compound & space group & system & theory & remark & activation energy for Ti-vacancy-mediated diffusion at equilibrium under Ti-rich conditions, referenced to the most stable site [eV] & activation energy for Ti-vacancy-mediated diffusion at equilibrium under B-rich conditions, referenced to the most stable site [eV] \\
\hline
TiB2 & P6/mmm & dissolved Re, rich limits set by the pure elements or spontaneous vacancies, ignoring other compounds & r2SCAN & this method missed its lab check; may not be converged with the cell's size; this route is in doubt & 11.39 & 8.02 \\